Calculated properties

α-cristobalite SiO2(101) with 4.9 single silanols per nm², reaction O-AlMe(OiPr)* + OH → O-Al(OH)(OiPr)* + Me (ligand's substitution by a radical; following O-H* + AlMe2(OiPr) → O-AlMe(OiPr)* + CH4; the grafted Al is bonded to one O and one OH of the surface), 1.63 nm² cell | rev-vdW-DF2//r2SCAN+rVV10 (remark: not checked against measurements; a barrierless path may exist; an electron probably moves on adsorption; the saddle may be that of another motion; the surface has already gained unpaired spins) | Ea from the adsorbed state: 0.37 eV